Compound & Case & Theory & Remark & Segregation energy from its most stable site in bulk Ir (negative if bound) (most stable site) [eV] \\
\hline
Ru at the Σ9 (114)[1-10] symmetric tilt grain boundary in fcc Ir & 0.8 solute atoms/nm² & RPBE & the same calculation in r2SCAN missed its lab check; a lower structure may exist; the solute's site lies off the boundary plane & 0.00 \\